- ordered ZnSe0.25S0.75 (P-43m), Ru in an interstitial position (Ru_i), an ordered alloy: r²SCAN with HSE06 band edges (remark: a lower state may be missing; such peaks were too low in GaN) emission peak if radiative (electron capture at charge +2) 1.29 eV
- rhombohedral LaAlO3 (R-3c), P in an interstitial position (P_i): r²SCAN with HSE06 band edges (remark: a lower state may be missing; such peaks were too low in GaN) emission peak if radiative (hole capture at charge +1) 1.84 eV
- Bi3SbTe6 (R-3m), interstitial Ta, an ordered alloy: r²SCAN+rVV10 with HSE06 band edges (remark: a charge may not be stable; a lower state may be missing; such peaks were too low in GaN; this method missed its lab check on levels) emission peak if radiative (hole capture at charge +2) 0.28 eV
- cubic diamond (C), I on a lattice site (I_C): r²SCAN with HSE06 band edges (remark: an unsure finite-size correction; such peaks were too low in GaN) emission peak if radiative (electron capture at charge +2) 2.89 eV